DFT results

With scalar-relativistic MP2, we obtain for a two-atom system of uncharged He and Au in free space (lowest electronic state found, relative to the separate atoms) (remark: not checked against measurements) an interatomic potential energy U(r) at r = 1.4 Å of 3.170 eV, an interatomic potential energy U(r) at r = 1.5 Å of 2.184 eV, an interatomic potential energy U(r) at r = 1.6 Å of 1.572 eV, an interatomic potential energy U(r) at r = 1.8 Å of 0.894 eV, an interatomic potential energy U(r) at r = 2 Å of 0.529 eV and an interatomic potential energy U(r) at r = 2.2 Å of 0.306 eV. With scalar-relativistic r²SCAN, we obtain for a two-atom system of uncharged F and Au in free space (lowest electronic state found, relative to the separate atoms) (remark: not checked against measurements) an interatomic potential energy U(r) at r = 1.2 Å of 23.46 eV, an interatomic potential energy U(r) at r = 1.3 Å of 12.00 eV, an interatomic potential energy U(r) at r = 1.4 Å of 5.091 eV, an interatomic potential energy U(r) at r = 1.5 Å of 1.039 eV, an interatomic potential energy U(r) at r = 1.6 Å of -1.244 eV and an interatomic potential energy U(r) at r = 1.8 Å of -2.995 eV. Calculations on an isolated pair of neutral Be and Mn atoms (lowest electronic state found, relative to the separate atoms) with scalar-relativistic LDA (remark: not checked against measurements) yield an interatomic potential energy U(r) at r = 1.4 Å of 2.097 eV, an interatomic potential energy U(r) at r = 1.5 Å of 1.042 eV, an interatomic potential energy U(r) at r = 1.6 Å of 0.359 eV, an interatomic potential energy U(r) at r = 1.8 Å of -0.243 eV, an interatomic potential energy U(r) at r = 2 Å of -0.633 eV and an interatomic potential energy U(r) at r = 2.2 Å of -0.724 eV. Calculations on a two-atom system of uncharged V and Zr in free space (lowest electronic state found, relative to the separate atoms) with scalar-relativistic PBE0 (remark: not checked against measurements) yield an interatomic potential energy U(r) at r = 2 Å of -1.780 eV. Calculations on a two-atom system of uncharged O and Hf in free space (lowest electronic state found, relative to the separate atoms) with scalar-relativistic CCSD(T) (remark: not checked against measurements) yield an interatomic potential energy U(r) at r = 0.2 Å of 9072.1 eV, an interatomic potential energy U(r) at r = 0.25 Å of 5532.8 eV, an interatomic potential energy U(r) at r = 0.3 Å of 3591.4 eV, an interatomic potential energy U(r) at r = 0.35 Å of 2398.5 eV, an interatomic potential energy U(r) at r = 0.4 Å of 1645.4 eV and an interatomic potential energy U(r) at r = 0.45 Å of 1162.5 eV. With scalar-relativistic PBE0, we obtain for a two-atom system of uncharged Ru and Re in free space (lowest electronic state found, relative to the separate atoms) (remark: not checked against measurements) an interatomic potential energy U(r) at r = 0.8 Å of 652.0 eV, an interatomic potential energy U(r) at r = 0.9 Å of 382.2 eV and an interatomic potential energy U(r) at r = 1 Å of 226.7 eV. Calculations on an isolated pair of neutral Na and Sn atoms (lowest electronic state found, relative to the separate atoms) with scalar-relativistic MP2 (remark: not checked against measurements; the basis may hold a barely bound electron too tightly) yield an interatomic potential energy U(r) at r = 0.2 Å of 9932.6 eV. Calculations on a two-atom system of uncharged P and Sb in free space (lowest electronic state found, relative to the separate atoms) with scalar-relativistic MP2 (remark: not checked against measurements) yield an interatomic potential energy U(r) at r = 2.2 Å of -3.532 eV. With scalar-relativistic Hartree-Fock, we obtain for a two-atom system of uncharged Ag and Hf in free space (lowest electronic state found, relative to the separate atoms) (remark: not checked against measurements) an interatomic potential energy U(r) at r = 0.4 Å of 7621.0 eV, an interatomic potential energy U(r) at r = 0.45 Å of 5269.5 eV, an interatomic potential energy U(r) at r = 0.5 Å of 3706.1 eV, an interatomic potential energy U(r) at r = 0.6 Å of 1982.8 eV, an interatomic potential energy U(r) at r = 0.7 Å of 1130.9 eV and an interatomic potential energy U(r) at r = 0.8 Å of 660.3 eV. With scalar-relativistic r²SCAN, we obtain for a two-atom system of uncharged Ne and Rh in free space (lowest electronic state found, relative to the separate atoms) (remark: not checked against measurements) an interatomic potential energy U(r) at r = 0.5 Å of 891.5 eV, an interatomic potential energy U(r) at r = 0.6 Å of 487.1 eV, an interatomic potential energy U(r) at r = 0.7 Å of 283.1 eV, an interatomic potential energy U(r) at r = 0.8 Å of 173.7 eV, an interatomic potential energy U(r) at r = 0.9 Å of 110.1 eV and an interatomic potential energy U(r) at r = 1 Å of 70.57 eV. With scalar-relativistic ωB97M-V, we obtain for a two-atom system of uncharged Nb and Au in free space (lowest electronic state found, relative to the separate atoms) (remark: not checked against measurements) an interatomic potential energy U(r) at r = 0.8 Å of 693.8 eV, an interatomic potential energy U(r) at r = 0.9 Å of 416.8 eV, an interatomic potential energy U(r) at r = 1 Å of 255.0 eV, an interatomic potential energy U(r) at r = 1.1 Å of 158.8 eV, an interatomic potential energy U(r) at r = 1.2 Å of 100.2 eV and an interatomic potential energy U(r) at r = 1.3 Å of 63.68 eV. With scalar-relativistic MP2, we obtain for an isolated pair of neutral Si and As atoms (lowest electronic state found, relative to the separate atoms) (remark: not checked against measurements) an interatomic potential energy U(r) at r = 0.2 Å of 8780.8 eV, an interatomic potential energy U(r) at r = 0.25 Å of 5492.4 eV, an interatomic potential energy U(r) at r = 0.3 Å of 3573.5 eV, an interatomic potential energy U(r) at r = 0.35 Å of 2413.1 eV, an interatomic potential energy U(r) at r = 0.4 Å of 1696.5 eV and an interatomic potential energy U(r) at r = 0.45 Å of 1237.4 eV.